bixbyite Sc2O3, interstitial Ti (Ti_i) by r2SCAN with HSE06 band edges (remark: a lower state may be missing) -> highest stable charge state 4 e
GaAlSb2 (No. 115), substitutional P on the Ga site (P_Ga), an ordered alloy by r2SCAN+rVV10 with HSE06 band edges (remark: a charge may not be stable) -> highest stable charge state 2 e
MgZn3Se4 (P-43m), Rh on Mg's site, an ordered alloy by HSE06 (remark: a charge may not be stable) -> highest stable charge state 2 e
α-SnO, interstitial B (B_i) by DD-RSH-CAM (remark: a lower state may be missing; a charge may not be stable; a further charge may be stable; this method missed its lab check) -> highest stable charge state 1 e
Al8SbAs7 (F-43m), Nb on Al's site, an ordered alloy, on the 16e site with 4 As neighbours at a mean 2.48 Å by HSE06 -> highest stable charge state 1 e, lowest stable charge state 0.00 e
zinc-blende CdTe (F-43m), Sb on Te's site by DD-RSH-CAM (remark: a lower state may be missing; a further charge may be stable; this method missed its lab check) -> highest stable charge state 1 e, lowest stable charge state -1 e
HfSiO4 (No. 141), substitutional Sr on the Hf site (Sr_Hf) by HSE06 (remark: a further charge may be stable) -> highest stable charge state 0.00 e, lowest stable charge state -2 e
ScAl7N8 (No. 8), substitutional Sr on the Al site (Sr_Al), an ordered alloy, on the 2a site with 4 N neighbours at a mean 1.91 Å by r2SCAN with HSE06 band edges (remark: a further charge may be stable; this method missed its lab check) -> highest stable charge state 0.00 e, lowest stable charge state -1 e
tellurobismuthite (Bi2Te3), interstitial Fe (Fe_i) by r2SCAN+rVV10 with HSE06 band edges (remark: a lower state may be missing; a further charge may be stable; a charge may not be stable; this method missed its lab check) -> highest stable charge state 3 e
Mg3CdTe4 (P-43m), interstitial Si, an ordered alloy by DD-RSH-CAM (remark: a lower state may be missing; the guest may have taken a host atom's site; a further charge may be stable; this method missed its lab check) -> highest stable charge state 4 e
Ga7AlAs8 (No. 216), interstitial C (C_i), an ordered alloy by r2SCAN with HSE06 band edges (remark: a lower state may be missing) -> highest stable charge state 1 e, lowest stable charge state -1 e
InAl3P4 (P-43m), Ag on In's site, an ordered alloy by HSE06 -> highest stable charge state 1 e, lowest stable charge state -2 e
zinc-blende CdS (F-43m), Sc on Cd's site by HSE06 (remark: a further charge may be stable; this method missed its lab check) -> highest stable charge state 1 e, lowest stable charge state 0.00 e
tetragonal BaTiO3 (No. 99), substitutional Er on the Ti site (Er_Ti) by r2SCAN with HSE06 band edges (remark: the perfect host is probably unstable at 0 K; this method missed its lab check) -> highest stable charge state 1 e, lowest stable charge state -1 e
hexagonal GeO2, substitutional Sn on the Ge site (Sn_Ge) by DD-RSH-CAM (remark: a further charge may be stable) -> highest stable charge state 1 e
ferroelectric LiNbO3 (R3c), Sn on Nb's site by r2SCAN with HSE06 band edges (remark: a further charge may be stable; this method missed its lab check) -> highest stable charge state 2 e